{"compound": "Co3Cu2", "space_group": "R-3m, No. 166", "system": "(10-11) surface, t_film = 4.3 Å", "method": "r2SCAN+rVV10", "remark": "doubtful: it includes the strain energy of another functional's geometry", "surface energy [J/m²]": 2.6}
{"compound": "CaCoGa4", "space_group": "Pmma, No. 51", "system": "(001) surface, t_film = 6.8 Å", "method": "SG4", "remark": "doubtful: it includes the strain energy of another functional's geometry", "surface energy [J/m²]": 1.1}
{"compound": "Heusler ScPd2Sn", "space_group": "Fm-3m", "system": "(110) surface, 11.5 Å film", "method": "DFT-PBEsol", "surface energy [J/m²]": 1.3}
{"compound": "Sn3AsTe2", "space_group": "I4/mmm, No. 139", "system": "(110) surface, t_film = 12.1 Å", "method": "DFT-PBEsol", "surface energy [J/m²]": 0.2}